GGA-PBEsol run on ordered Cd0.25Zn0.75S (010) (space group Amm2), 14.0 Å film finished: work function = 4.90 eV
PBE0@PBE run on ordered In0.5Al0.5N (110) (space group I-42d), 6.7 Å film finished: electron affinity = 3.80 eV
GGA-PBE run on Ge3C (11-20) (space group P3m1), 3.6 Å film finished: work function = 4.33 eV
PBE0 run on InAlPSb (space group P3m1), neutral v_P, 36-atom cell finished: net spin moment of the cell = 1 μB, largest spin moment on one atom = 0.063 μB
GGA-PBE run on InGaAl4Sb6 (space group P3m1), neutral Al_Sb (site 4 of 6), 36-atom cell, from the pure elements (remark: doubtful) finished: defect formation energy = 1.61 eV
PET-OMat-S (machine-learned potential) run on CsRbZn2Br6 (space group P-6m2) finished: highest zone-centre vibration of the computed cell = 183.3 cm⁻¹, energy of mixing from CsZnBr3 and RbZnBr3 in the P63/mmc structure = 1.076 meV/atom
GGA-PBE run on Sc6InGa2N9 (space group P-31m) finished: mean electron mass = 0.46 electron masses
GGA-PBE run on CuAu-type NiPt (110), 11.5 Å film finished: surface energy = 2.03 J/m²